Simulation summary

Within DD-RSH-CAM, Cs on Tm's site in CsTmS2 (R-3m) (remark: further charges may be stable; 4f levels left out) is found to have a transition level above valence band (-1/-2) of 1.22 eV and a transition level below conduction band (-1/-2) of 2.46 eV.

Within r²SCAN+rVV10, MnFeTe4 (P2/m) is found to have an exfoliation energy of 25.6 meV/Å², an exfoliation energy of 112 meV/atom, a layer states at Fermi level of 0.53 per eV per atom, a layer work function of 4.80 eV and a layer net moment of 5.07 μB per formula unit.